First-principles data

Within r²SCAN, substitutional V on the Ti site in amorphous Ti$_{42}$C$_{17}$N$_{41}$ (mean over sites) (remark: a learned potential made the glass) is found to have a Bader charge of V of 1.64 e, a Bader volume of V of 8.4 Å³, a magnetic moment of V of 0.5 μB and a distance from V to its nearest atom of 1.92 Å.

lone vanadium adatom on suspended monolayer 1H-WSe$_{2}$ with a tungsten monovacancy (where it lands from above) was studied in r2SCAN+rVV10, where its Bader charge of V equals 1.16 e, its Hirshfeld moment of V equals 2.56 μB, its net spin moment equals 1 μB and its shortest V-Se distance equals 2.35 Å.